wurtzite GaN, F dopant on a N site paired with an As dopant on a N site, spin magnetic moments of 0 and 1 μB in charge states +2 and +1, respectively, metastable in charge state +2 | DFT (r2SCAN) (remark: one charge is never the lowest (negative U); such barriers missed their lab check, and real ones can be far lower) | classical hole capture barrier at charge +1 from the configuration coordinate diagram: 0.07 eV
antipolar Pbca phase of HfO₂ with Sc and Mo substituted on 12.5% and 6.25% of the cation sites, respectively, σ = 0, single SQS configuration, Hf₂₆Sc₄Mo₂O₆₄ | r2SCAN+rVV10 | average Bader charge of Sc: 2.14 e | average Bader charge of Hf: 2.73 e | average Bader charge of Mo: 2.85 e | average Bader charge of O: -1.33 e
amorphous indium gallium zinc oxide with an atomic ratio of In:Ga:Zn = 2:3:1, In atom (bonded to 5 O; 3.97 Å from the defect) at interstitial H (charge +1; as a hydroxyl; nearest metals Ga at 2.4 Å, Ga at 2.5 Å, Ga at 2.6 Å, In at 2.8 Å and Zn at 2.8 Å) | DFT (r2SCAN) (remark: such values missed their lab check, which had only other elements; a learned potential made the glass) | indium-115 quadrupolar coupling C_Q: -271 MHz | EFG asymmetry parameter η: 0.68
interstitial F in amorphous InGaZnO4, charge -1, as a fluoride ion, with F bonded to In at 2.10 Å, Zn at 2.24 Å, In at 2.32 Å | DFT (r2SCAN) (remark: a learned potential made the glass) | highest harmonic vibrational frequency of the defect atoms (host fixed): 422 cm^-1 | Bader partial charge on that fluorine: -0.80 e
ordered Hf₀.₅Zr₀.₅O₂ [Pc], vacancy on the Zr sublattice paired with a W dopant on a Hf site, polar orthorhombic phase, Hf and Zr in alternate (001) planes, charge -1, spin 1/2, about C1 symmetry, nucleus: Zr with 7 O at 2.04 to 2.31 Å, 3.22 Å from the atom with the most spin | DD-PBE0 on HSE06 geometries (remark: this charge is never the stable one; the sign means little, as η is near 1) | ⁹¹Zr quadrupole coupling constant C_Q: 15.9 MHz
hydroxylated (1̄11) surface of monoclinic HfO₂ with 2.3 terminal OH/nm² and 2.3 bridging OH/nm², band of the symmetric C-H stretch of CH3 bonded to C (mixed with the symmetric C-H stretch of CH2 bonded to two C; one mode per cell) at the reacting site after the step O-H* + Si(nPr)Cl3 → O-Si(nPr)Cl2* + HCl, 1.3 nm² supercell | rev-vdW-DF2 (remark: the product may have lower forms) | mean length of the bonds involved in the stretch: 1.102 angstrom
trigonal Ta₂C [P3̄m1], Ruᵢ migration | DFT (r2SCAN) (remark: not checked against measurements) | activation energy for migration within the (001) plane: 2.92 eV | upper bound on the migration barrier for three-dimensional diffusion: 3.83 eV
amorphous indium-gallium oxide (1:2 In:Ga), O atom (bonded to 1 In and 2 Ga; 2.44 Å from the defect) at an O vacancy (charge 0; the missing O was bonded to 3 Ga; nearest metals Ga at 1.5 Å, In at 2.2 Å, Ga at 2.8 Å, Ga at 2.9 Å and Ga at 3.4 Å) | LAK on r2SCAN geometries (remark: such values missed their lab check; a learned potential made the glass) | ¹⁷O C_Q: -5.75 MHz
amorphous Ga-Zn oxide (Ga:Zn = 5:1), Ga atom (bonded to 4 O; 3.21 Å from the defect) at interstitial H (charge -1; as a hydroxyl; nearest metals Ga at 2.3 Å, Ga at 2.4 Å, Ga at 2.6 Å, Ga at 2.7 Å and Zn at 3.1 Å) | DFT (r2SCAN) (remark: such values missed their lab check; a learned potential made the glass; metals trap two of the electrons) | ⁷¹Ga quadrupolar coupling constant C_Q: 24.1 MHz | EFG asymmetry parameter η: 0.29
wurtzite AlN, Ta dopant on an Al site, orientation-averaged, 1E20 defects/cm3, defect charge +1 e, 1 unpaired e⁻, free-carrier scattering not included | r2SCAN + T-matrix and Boltzmann transport (remark: this method missed its lab check on dopants that give free carriers; leaves out scattering by the defect's spin or reorientation; the force constants are rough) | lattice thermal conductivity κ_L at room temperature in the mass-only approximation for defect scattering: 122 W/(m·K)
amorphous indium gallium zinc oxide with an atomic ratio of In:Ga:Zn = 1:4:1, Ga atom (bonded to 5 O; 3.56 Å from the defect) at an O vacancy holding one H (charge +1; as H on metal; the missing O was bonded to 1 In and 2 Ga; nearest metals Ga at 2.1 Å, In at 2.5 Å, Ga at 2.6 Å, Ga at 3.2 Å and Ga at 3.4 Å) | DFT (r2SCAN) (remark: not checked against measurements; a learned potential made the glass; without the cell's charged background, about 0.2 eV higher per unit of positive charge; with the core hole its sign may differ) | initial-state Ga 1s core-level binding energy shift relative to the Ga average in the defect-free film: -0.38 eV | initial-state Ga 1s core-level shift (CLS) from the same atom's binding energy in the pristine structure: 0.07 eV
clean Ta(110) surface, surface Ta atom (bonded to H and 10 Ta; level with the adsorbate-free surface's top heavy atom; one of 4 alike) beside reacted PH3 (split into P (on Ta) and 3 × H (on Ta)), adsorbed at a surface density of 0.81 × 10¹⁴ per cm² | RPBE ΔSCF on r2SCAN+rVV10 geometries (remark: its lab check passed, but had no case like this; other products may be lower) | Ta 4f7/2 binding energy (referenced to the Fermi level, calibrated to one measured line): 21.85 eV | binding energy offset of the tantalum 4f7/2 photoemission peak from the substrate's own peak: 0.29 eV